Calculated properties

r2SCAN+rVV10 predicts that the reaction [C4H10O3Si]H* + HfCp(NMe2)3 → [C4H10O3Si]Hf(C5H5)(NMe2)2* + HNMe2 (HfCp(NMe2)3 = (cyclopentadienyl)tris(dimethylamido)hafnium) at a full inhibitor layer of butyltrihydroxysilane (bound by Si(nBu)(OH)3 + OH* → SiC4H11O3* + H2O; 4.2 per nm²), less one molecule per cell, on amorphous HfO2 with 6.7×10¹⁴ OH/cm² (A = 1.19 nm² per cell) (remark: an unconfirmed saddle; one patch of a glass that a learned potential made; the reference layer relaxed to a lower form) has a Bader charge of the reacting O atom at the transition state of -1.52 e, a Bader charge of the reacting H atom at the transition state of 0.57 e, a Bader charge of the reacting Hf atom at the transition state of 2.34 e and a Bader charge of the reacting N atom at the transition state of -1.24 e. r2SCAN+rVV10 gives the reaction Mo(CO)6 → Mo(CO)5* + CO at a full inhibitor layer of butyl(dimethylamino)dimethylsilane (bound by SiMe2(nBu)(NMe2) + H* → SiC6H15* + C2H7N; 2.7 per nm²), less one molecule per cell, on amorphous Al2O3 with 7.2×10¹⁴ OH/cm² (A = 1.11 nm² per cell) (remark: one patch of a glass that a learned potential made; the reference layer relaxed to a lower form; the slab has a lower form) a Bader charge of the reacting O atom at the transition state of -1.43 e, a Bader charge of the reacting Mo atom at the transition state of 1.54 e and a Bader charge of the reacting C atom at the transition state of 1.08 e. r2SCAN+rVV10 gives the etch step (*O)3Si(OCH3) + HCl(g) → (*O)2SiCl(OCH3) + *OH (HCl breaking the Si-O back bond) on α-cristobalite SiO2 cut along the (101) plane and hydroxylated to 4.9 Q³ Si–OH groups per nm² (simulation cell of 1.63 nm²) (remark: charges from the smooth valence density) a Bader charge of the reacting O atom at the transition state of -1.52 e, a Bader charge of the reacting Si atom at the transition state of 3.16 e, a Bader charge of the reacting Cl atom at the transition state of -0.74 e and a Bader charge of the reacting H atom at the transition state of 0.67 e. r2SCAN+rVV10 gives the reaction O-H* + Ru(tmm)(CO)3 → O-Ru(CO)3(tmm·H)* (Ru(tmm)(CO)3 = tricarbonyl(trimethylenemethane)ruthenium) at a full inhibitor layer of acetylacetone (enol) (bound by Hacac + OH* → C5H7O2* + H2O; 2.8 per nm²), less one molecule per cell, on Cu2O(100) with 5.6 bridging OH per nm² (a model of copper's native oxide) (1.43 nm² cell) a Bader charge of the reacting O atom at the transition state of -1.14 e, a Bader charge of the reacting H atom at the transition state of 0.45 e, a Bader charge of the reacting Ru atom at the transition state of 1.03 e and a Bader charge of the reacting C atom at the transition state of -0.20 e. r2SCAN+rVV10 predicts that the reaction C3H9Si* + H2 → C3H10Si + H* at a full inhibitor layer of (dimethylamino)trimethylsilane (bound by SiMe3(NMe2) + H* → SiC3H9* + C2H7N; 2.0 per nm²) on β-Si3N4(0001) with surface group densities of 6.0 nm⁻² (OH) and 6.0 nm⁻² (NH) (A = 1.50 nm² per cell) (remark: the slab has a lower form) has a Bader charge of the reacting O atom at the transition state of -1.56 e and a Bader charge of the reacting Si atom at the transition state of 2.96 e. r2SCAN+rVV10 predicts that the reaction [C5H6O2]H* + Hf(NEtMe)4 → [C5H6O2]Hf(NEtMe)3* + HNEtMe (Hf(NEtMe)4 = tetrakis(ethylmethylamido)hafnium) at a full inhibitor layer of acetylacetone (enol) (bound by Hacac → C5H7O2* + ½ H2; 2.5 per nm²) on clean ruthenium (0001) surface (A = 1.57 nm² per cell) has a Bader charge of the reacting O atom at the transition state of -1.25 e, a Bader charge of the reacting H atom at the transition state of 0.52 e, a Bader charge of the reacting Hf atom at the transition state of 2.38 e and a Bader charge of the reacting N atom at the transition state of -1.23 e. r2SCAN+rVV10 predicts that the reaction BuPO3H2 → O2P(OH)Bu* + H* (by O-H scission, on the surface's metal atoms; BuPO3H2 = butylphosphonic acid) on bare cubic TaN(100), distorted (1.54 nm² cell) (remark: a structure isn't fully relaxed; the ideal slab's distortion is peculiar to this cell) has a Bader charge of the reacting O atom at the transition state of -1.43 e and a Bader charge of the reacting H atom at the transition state of 0.28 e. r2SCAN+rVV10 gives the reaction [O]* + Mo(CO)6 → [O]Mo(CO)5* + CO at a full inhibitor layer of CF3COOH (bound by CF3COOH → C2OF3* + O* + ½ H2; 3.9 per nm²) on clean molybdenum (110) surface (A = 1.54 nm² per cell) a Bader charge of the reacting O atom at the transition state of -1.07 e, a Bader charge of the reacting Mo atom at the transition state of 1.40 e and a Bader charge of the reacting C atom at the transition state of 1.17 e.